Simulation summary

rhombohedral LN [#161], LiNbO3-type structure, under hydrostatic tension
functional: r2SCAN meta-GGA
remark: past the first instability in r2SCAN
strain energy (at 4% mean linear strain): 42.7 meV/atom